Computed values

With PBEsol, we obtain for an ordered substitutional alloy with P occupying 1/16 of the Cu sites in Cu (copper) [Fm-3m] (neutral Cu<sub>15</sub>P cell of space group Im-3m, uniaxial tension along [110], other stress components relaxed) a true stress σ at a tensile strain of 1% of 1.32 GPa, a true stress σ at a tensile strain of 2.5% of 2.84 GPa, a true stress σ at a tensile strain of 5% of 4.34 GPa, a true stress σ at a tensile strain of 6.2% of 4.63 GPa, a true stress σ at a tensile strain of 7.5% of 4.72 GPa and a true stress σ at a tensile strain of 8.1% of 4.63 GPa.
With RPBE//r²SCAN+rVV10, we obtain for the reaction O(surface) + Cl2(g) → 2 Cl(surface) + 1/2 O2(g) on initially bare tetragonal SrTiO3(001), TiO2-ended, after replacing 2.5 O per nm² by 2 Cl each (1.21 nm² cell) (remark: not checked against measurements) an average reaction energy from zero to this coverage of -0.72 eV.
With LDA on PBEsol geometries, we obtain for randomly placed Nb atoms on Rh sites in Rh [Fm-3m] (5.8 per 100 lattice sites) an electronic density of states at the Fermi energy, N(E<sub>F</sub>) of 1.2 states/(eV atom).
Calculations on the S-Te pair (S<sub>Si</sub>–Te<sub>Si</sub>) in diamond cubic silicon [Fd-3m] (spin magnetic moments of 0 and 1 μB in charge states +2 and +1, respectively) with DD-r²SCAN (remark: such values missed their lab check) yield a photoluminescence linewidth at 0 K for recombination of a conduction-band electron with the defect in charge state +2 of 0.06 eV and a free-to-bound emission linewidth at 0 K (hole capture in charge state +1) of 0.07 eV.
Calculations on a slab model of the orthorhombic Pca21 Hf<sub>0.5</sub>Zr<sub>0.5</sub>O<sub>2</sub> (101) surface (free-standing, 4 cation layers) (adsorbed OH⁻/H⁺ pairs at 1 per 37 Å² (anion on the positive face, cation on the negative), alternately stacked Hf and Zr planes, polar direction parallel to c) with PBEsol on r²SCAN+rVV10 geometries (remark: not checked against measurements; sensitive to the arrangement of H) yield a vacuum level (VL) offset of the +P face with respect to the −P face of -0.17 eV.
With HSE06 on r²SCAN geometries, we obtain for an In atom (bonded to 6 O at 2.09 to 2.40 Å) in amorphous In-Ga oxide (In:Ga = 3:1) (defect-free, quenched sample 7) (remark: such values missed their lab check, which had only other elements; a learned potential made the glass; the sign means little, as η is near 1) a ¹¹⁵In quadrupolar coupling constant C_Q of -251 MHz.
Calculations on an O atom (bonded to 1 Ga and 2 Zn; 3.38 Å from the defect) at an O vacancy (charge 0; the missing O was bonded to 1 Ga and 3 Zn; nearest metals Zn at 1.4 Å, Ga at 1.7 Å, Zn at 1.9 Å, Zn at 2.4 Å and Zn at 3.4 Å) in amorphous ternary oxide containing gallium and zinc in a mole ratio of 1 to 2 with r2SCAN (remark: such values missed their lab check; a learned potential made the glass) yield a C_Q(¹⁷O) of 4.76 MHz and a η (EFG) of 0.47.
With ωB97M-V/C-PCM//B3LYP-D4, we obtain for the aqueous oxidation of the Ga-P bond of Ga(OH)2(H2O)-PH2 (a cluster model of GaP) by H2O2 (4 further explicit waters, etchant at 1 mol/L, multistep oxidation) (remark: this method missed its lab check; probably too high, as this functional overestimates saddles with a long O-O bond; the metal has fewer neighbors than in many solids, so may react far more easily than its film; the metal may hold too few waters; ωB97M-V's barriers on metals are below measured ones) a largest free energy barrier at 25 °C measured from the reactants or any preceding minimum of 109.7 kJ mol⁻¹ and a log10 of the per-bond transition state theory rate in s⁻¹ at 25 °C in 1 M etchant of -6.4.